Calculated properties

r²SCAN with HSE06 band edges predicts that an AuIn2/AlN(000-1) Schottky contact (remark: this method failed its lab check) has an electron barrier height of 3.51 eV and a hole barrier height of 2.10 eV.